## C2Ge3Sn (P3m1, no. 156), +1.6% equibiaxial strain in (0001), other strain components zero
PET-OMAD-S (machine-learned potential) results
lowest optical phonon at the zone centre (negative if imaginary): 77.47 cm⁻¹

## Cu2Te2S (C2/m), +3% biaxial strain in the (001) plane, other dimensions held
PBEsol results
lowest optical phonon at the zone centre (negative if imaginary): 39.85 cm⁻¹

## AlNbO4 (F-43m), at 2 GPa
PBEsol results
lowest optical phonon at the zone centre (negative if imaginary): -67.92 cm⁻¹
mean electronic relative permittivity: 2.314
long-wavelength refractive index (mean over directions): 1.521
birefringence (extraordinary less ordinary index): 0.000

## Al2In2PSb3 (R3m, no. 160), -3% equibiaxial strain in (0001), other strain components zero
PBEsol results
lowest optical phonon at the zone centre (negative if imaginary): 22.24 cm⁻¹